{"formula": "cesium thallium cadmium fluoride (Cs2Tl2CdF6)", "sg": "C2/m", "xc": "r²SCAN", "electron density-of-states effective mass [m₀]": 1.4, "effective DOS N_c (T = 300 K) [per cm³]": 4.1e+19, "gap to the next-higher conduction band [eV]": 0.45, "effective mass of a hole (m*_h) [m₀]": 4.4, "hole density-of-states effective mass [m₀]": 5.3, "effective density of states in the valence band at 300 K [per cm³]": 3.1e+20}
{"formula": "Y3ScS6", "sg": "P21/m", "xc": "r²SCAN", "electron density-of-states effective mass [m₀]": 1.1, "effective DOS N_c (T = 300 K) [per cm³]": 3e+19, "gap to the next-higher conduction band [eV]": 0.45, "effective mass of a hole (m*_h) [m₀]": 0.76, "hole density-of-states effective mass [m₀]": 1.1, "effective density of states in the valence band at 300 K [per cm³]": 3.1e+19}